Simulation summary

Compound  Space group  System  Theory  Cohesive energy [eV/atom]  lab value
In4(P2S6)3  P21/c  -  DFT (r2SCAN)  3.46  -
orthorhombic Mo2BC  Cmcm, orthorhombic  -  DFT (r2SCAN)  6.53  -
TaV2 Laves phase  Fd-3m, cubic  -  r²SCAN+rVV10  6.19  -
monoclinic WO3  P21/c, monoclinic  -  DFT (r2SCAN)  6.42  cohesive energy = 2439.8 kJ/mol, or 6.3217 eV per atom (atomisation enthalpy at 298 K)
tetragonal ZrGeO4  I41/a, tetragonal  -  DFT (r2SCAN)  6.26  -
YAB (YAl3(BO3)4)  R32, rhombohedral  -  DFT (r2SCAN)  6.75  -
L12 PdAu3  Pm-3m  -  DFT (r2SCAN)  3.65  -
demicheleite-(Cl) (BiSCl)  Pnma, orthorhombic  -  DFT (r2SCAN)  2.96  -
monoclinic LiN3  C2/m, monoclinic  -  DFT (r2SCAN)  4.15  -
cubic AuGa2  Fm-3m, cubic  -  r²SCAN+rVV10  3.50  -
α-NbO2  I41/a, tetragonal  -  r²SCAN+rVV10  6.99  cohesive energy = 6.9272 eV per atom (tetragonal, 0 K)
orthorhombic Rh2S3  Pbcn, orthorhombic  structure from r2SCAN relaxation  RPA  4.45  cohesive energy = 4.61 eV per atom